Computed values

crystal; space group; system; theory; remark; result
SnCdNa2O4; P2/m; sulfur incorporated on the oxygen sublattice (next to 1 Cd, 3 Na and 2 Sn), 1 out of 16; HSE; -; "calculated max. energy gap near EF 2.765 eV; calculated energy gap between occupied and unoccupied states 2.765 eV"
HgAsP; P3m1; (11-20) slab, thickness t = 10.5 Å; r²SCAN; doubtful: it includes the strain energy of another functional's geometry; surface energy σ 0.49 J/m2